Calculated properties

| Formula | Case | Theory | Remark | Result |
|---|---|---|---|---|
| tetragonal P42/nmc phase of ZrO2 with 6.25% Ce on cation sites, the dopants filling neighbouring cation planes one after another, planes normal to the polar phase's b axis | stress-free, Zr30Ce2O64 cell | DFT-LDA | not checked against measurements | mean optical permittivity 5.75 |
| hydroxylated m-HfO2(-111) slab with 2.3 singly coordinated and 2.3 bridge-bonded OH groups per nm² of surface | surface Hf atom (bonded to 5 O, and to O of the adsorbate; 1.5 Å below the adsorbate-free surface's top heavy atom) beside intact adsorbed MeCHO, coverage 0.76 per nm² | HSE06 ΔSCF on r2SCAN+rVV10 geometries | its lab check passed, but had no case like this; a bond of the surface opens; less sure for a transition metal in a compound | core-level Hf 4f7/2 binding-energy shift (relative to the substrate's own line) -0.09 eV |
| vacant N site near the interface of Si3N4 on both polar faces of GaN | 5.5 Å into the amorphous Si3N4 from interface 1, the Ga face, (0001), of GaN against Si3N4, at a site bonded to 3 Si | HISS | one site in one model; a metastable level in HSE06; the defect moves or rebonds away from this site; the same calculation in HSE06 missed its lab check | transition level above valence band of GaN (+1/0) 3.47 eV |
| a-InGaZnO4 (cooling rate 270 K/ps) | O atom (bonded to 2 Ga and 1 Zn; 2.39 Å from the defect) at an O vacancy (charge +2; the missing O was bonded to 2 In and 2 Zn; nearest metals In at 2.4 Å, Zn at 2.4 Å, In at 2.4 Å, Zn at 2.5 Å and Zn at 3.2 Å) | LAK on r2SCAN geometries | such values missed their lab check; a learned potential made the glass | quadrupole coupling C_Q of ¹⁷O 4.19 MHz |
| 3R-MoS2 | Cr_Mo defect | hybrid DFT (HSE06) | - | distance from the Cr atom to its nearest neighbour, S (charge 0) 2.32 Å; displacement of the Cr atom from the lattice site (charge 0) 0.00 Å; distance from the Cr atom to its nearest neighbour, S (charge -1) 2.31 Å; displacement of the Cr atom from the lattice site (charge -1) 0.12 Å; distance from the Cr atom to its nearest neighbour, S (charge -2) 2.32 Å; displacement of the Cr atom from the lattice site (charge -2) 0.13 Å |
| amorphous In-Ga-Zn oxide (In:Ga:Zn = 4:1:1) | Ga atom (neighbours O at 1.83, 1.84 and 1.91 Å; H at 1.57 Å; nearest metal Ga at 2.98 Å; 1.57 Å from the defect) at an O vacancy holding one H (charge -1; as H on metal; the missing O was bonded to 2 In and 1 Ga; nearest metals In at 1.7 Å, In at 1.8 Å, In at 2.1 Å, In at 3.0 Å and In at 3.6 Å) | HSE06 on r2SCAN geometries | such values missed their lab check; a learned potential made the glass; it may ionize in a larger cell; metals trap two of the electrons, and in HSE06 such forms are almost never as stable as charge +1 | quadrupole coupling C_Q of ⁷¹Ga 19.2 MHz; field-gradient asymmetry η 0.79 |
| a shorted capacitor of wurtzite Zn0.67Mg0.33O (0001) between N-ended NbN(111) electrodes | 8 cation planes thick, ordered alloy with zigzag chains of the rarer cation, rock-salt NbN strained to fit the film, abrupt single-domain model | r2SCAN+rVV10 | the same calculation in HSE06 missed its lab check; an electrode reconstructed; a band edge is near the Fermi level in r2SCAN+rVV10, so carriers may spill into the film | electron barrier (interface that the polarization points away from) 0.06 eV; electron barrier (interface that the polarization points toward) 0.27 eV; hole barrier (interface that the polarization points away from) 2.09 eV; hole barrier (interface that the polarization points toward) 1.88 eV |
| aqueous Ge(SiH3)(OH)2-SiH3 + HF2⁻ reaction (Ge–Si cleavage, SiGe cluster model) | 3 further explicit waters, etchant at 1 mol/L, associative path | ωB97M-V/SMD//B3LYP-D4 | this method missed its lab check; the change with temperature is unreliable; ωB97M-V's barriers for Ge and SiGe are far above those from measured etch rates | Gibbs energy barrier at 80 °C (largest rise from the reactants or any minimum reached first) 143.1 kJ/mol; log10 of the Eyring rate per bond in s⁻¹ (80 °C, 1 mol/L of etchant) -8.3 |
| amorphous In-Zn oxide (In:Zn = 5:1) | In atom (with a share of the trapped electrons; neighbours O at 2.11, 2.16, 2.25, 2.34 and 2.62 Å; nearest metal In at 2.98 Å; 2.4 Å from the defect) at an O vacancy (charge 0; the missing O was bonded to 4 In; nearest metals In at 2.0 Å, In at 2.1 Å, In at 2.3 Å, In at 2.4 Å and In at 3.5 Å) | DFT (r2SCAN) | such values missed their lab check, which had only other elements; a learned potential made the glass; it may ionize in a larger cell | quadrupole coupling C_Q of ¹¹⁵In 291 MHz; field-gradient asymmetry η 0.36 |
| amorphous In-Ga-Zn oxide (In:Ga:Zn = 1:3:2) | Zn atom (bonded to 4 O at 1.92 to 2.00 Å), defect-free, quenched sample 3 | DFT (r2SCAN) | such values missed their lab check; a learned potential made the glass | quadrupole coupling C_Q of ⁶⁷Zn 19.4 MHz; field-gradient asymmetry η 0.56 |
| m-phase Hf0.5Zr0.5O2 (P21/c) with a titanium content of 6.25% of all cations | stress-free, one quasi-random Hf15Zr15Ti2O64 cell | DFT (r2SCAN) | not checked against measurements | theoretical band gap (counting any defect levels) 3.37 eV |
| O vacancy near the interface of monoclinic HfO2(001) on amorphous SiO2 | 0.6 Å into the amorphous SiO2 from interface 1, at a site bonded to 1 Hf + 1 Si | TASK | one site in one model; a metastable level in HSE06; the same calculation in HSE06 missed its lab check | transition level above valence band of monoclinic HfO2 (+2/+1) 4.56 eV; transition level above valence band of monoclinic HfO2 (+1/0) 2.92 eV |
| clean Cu(111) surface | surface Cu atom (bonded to H and 9 Cu; level with the adsorbate-free surface's top heavy atom; one of 3 alike) beside reacted HBr (split into Br (on Cu) and H (on Cu)), coverage 1.14 per nm² | RPBE ΔSCF on r2SCAN+rVV10 geometries | other products may be lower | core-level Cu 2p3/2 binding energy (from the Fermi level, calibrated to one measured line) 932.71 eV; core-level Cu 2p3/2 binding-energy shift (relative to the substrate's own line) -0.10 eV |
| gaseous BMe(NMe2)2 | name: bis(dimethylamino)(methyl)borane | B2GP-PLYP-D3(BJ)//ωB97X-D3(BJ) | not checked against measurements | adiabatic ionization energy 7.48 eV |
| clean RuAl(110) | O atom (bonded to C, and to Al and Ru of the surface) of intact adsorbed acetic acid, coverage 1.00 per nm² | RPBE ΔSCF on r2SCAN+rVV10 geometries | not checked against measurements | core-level O 1s binding-energy shift (relative to O bonded to C in gaseous AcOH, after adding the adsorbate-free surface's work function) -2.03 eV |
| sapphire (Al2O3) | Sb_Al defect, charge -3, spin 1/2, about C1 symmetry, nucleus: Al with 6 O at 1.86 to 2.06 Å, 2.75 Å from the atom with the most spin | hybrid DFT (HSE06) | this charge is never the stable one | quadrupole coupling eQVzz/h of ²⁷Al 4.28 MHz; field-gradient asymmetry η 0.36; net spin on the atom (in its Voronoi cell) 0.092 electrons; net s spin on the atom (in its PAW sphere) 0.010 electrons; net p spin on the atom (in its PAW sphere) 0.015 electrons; net d spin on the atom (in its PAW sphere) 0.010 electrons |
| clean Al0.25Ga0.75N(10-10) surface | reaction NH3(g) → NH2* + H* (dissociative adsorption; NH2 goes to the Ga atom and H to the N atom) at two bonded surface atoms (bare Ga and bare N), 1.29 nm² cell | HSE06-D3(BJ)//r2SCAN+rVV10 | not checked against measurements; one random arrangement of the alloy | reaction energy (from the separated reactants to the product) -2.16 eV |
| substrate-free Hf0.5Zr0.5O2 film 5 cation layers thick, cut parallel to the (101) plane of the tetragonal P42/nmc crystal | indexed on a 3.6 × 3.6 × 5.2 Å cell, Hf and Zr in alternate planes, with 2 × (O replaced by NH) on each face per 45 Å² cell | LDA on r2SCAN+rVV10 geometries | not checked against measurements | surface energy (mean of both faces, relative to the crystal and free NH3 and H2O at 0 K) 2.11 J/m2; energy relative to the bulk monoclinic (P21/c) phase and free NH3 and H2O at 0 K 677.8 meV per cation; energy of the crystal that it was cut from relative to the bulk monoclinic (P21/c) phase 84.7 meV per cation; energy change from the bare film (per O replaced by NH, taking up NH3 and giving off H2O, negative if favorable) 0.934 eV |
| dissociation step *Al(CH3)2Cl → *Al(CH3)Cl + *CH3 on the (110) facet of CoAl terminated by both Al and Co | - | r2SCAN+rVV10//rev-vdW-DF2 | the same calculation in rev-vdW-DF2 missed its lab check; it probably has a faster way to split; the slab's lower magnetic state isn't used | activation barrier from the adsorbed reactant 0.09 eV; energy of the transition state relative to the gas-phase reactant -1.63 eV |
| gas-phase elimination of an atomic bromine anion from CrOBr2⁻ to leave CrOBr | - | ωB97M-V//ωB97X-D3(BJ) | not checked against measurements | dissociation energy at 0 K 2.80 eV |
| amorphous In-Ga oxide (In:Ga = 3:1) | O atom (of a hydroxyl; neighbours In at 2.19 Å (which has 6 O), In at 2.29 Å (6 O), In at 2.33 Å (6 O); H at 0.992 Å; 0.99 Å from the defect) at interstitial H (charge +1; as a hydroxyl; nearest metals In at 2.7 Å, In at 2.8 Å, In at 2.8 Å, In at 3.0 Å and In at 3.0 Å) | LAK with a full core hole on r2SCAN geometries | such values missed their lab check; a learned potential made the glass; includes a lasting rearrangement of the glass | shift of the onset of the O K-edge absorption (relative to the same atom without the defect) 1.33 eV; shift of the centroid of the O K-edge absorption (relative to the same atom without the defect) 0.69 eV |
| bare, distorted (100) surface of cubic TaN | Si atom (in C6H15NSi; bonded to H and N, and to N and 3 Ta of the surface) of reacted SiH3(NiPr2) (split into C6H16NSi (on N and Ta) and H (on Ta)), coverage 0.65 per nm² | PBEsol ΔSCF on r2SCAN+rVV10 geometries | not checked against measurements; the thin slab distorts; the surface is metastable, as it has a lower form; the slab is probably too thin, so it may be 0.4 eV off; other products may be lower | core-level Si 2p3/2 binding-energy shift (relative to Si bonded to 3 H and N in gaseous SiH3(NiPr2), after adding the adsorbate-free surface's work function) -2.31 eV |
| transition state in the aqueous cleavage of the Si-C bond of Si(OH)3-CH2SiH3 (a cluster model of SiC or SiCO) by water | no further explicit waters, etchant at 1 mol/L, direct path with no adduct; at this point: Si-O forms, Si-C breaks and H transfer | ωB97M-V/SMD//B3LYP-D4 | - | Si-C Wiberg bond order (bond to the leaving group) 0.41; intrinsic atomic orbital charge on the central Si 1.89 e; intrinsic atomic orbital charge on the leaving C -1.10 e; Si-O Wiberg bond order (forming bond) 0.40 |
| aqueous [Ru(C6H12NO4)(H2O)2]²⁺ | octahedral, doublet, ligand bound by 2 alcohol OH, 1 amine N and 1 carboxyl O, protonated at coordinated alcohol O ×2; ligand, in any protonation state: bicinate | ωB97M-V/SMD//B3LYP-D4 with 12 explicit outer waters | - | total intrinsic atomic orbital charge on the outer waters 0.50 e |